Calculated properties

* Na2CdSnSe4 in I-4, tetragonal: DD-r²SCANH calculated band gap 2.98 eV
* GeBi4STe6 in P-3m1, trigonal: r²SCAN+rVV10 calculated band gap 0.59 eV
* cadmium(II) telluride, under uniaxial strain of -1.6% in the [110] direction: DD-RSH-CAM+SOC calculated band gap 1.48 eV; vs measured: unstrained CdTe (F-43m): band gap 1.47 eV (direct)
* VCu in P4/nmm, tetragonal, at a pressure of 16 GPa: LDA calculated band gap 0.00 eV
* RbTaF3 in Pm-3m, cubic, (001) biaxial strain, ε = -2.25%: AM05 calculated band gap 0.00 eV
* HgPbSe2 in Pmc21: LDA calculated band gap 0.74 eV
* GeP in C2/m: HSE06+D3(BJ) calculated band gap 0.00 eV
* Al3AsSb2 in I-4m2, tetragonal, (001) biaxial strain, ε = -2.4%: DD-RSH-CAM calculated band gap 1.51 eV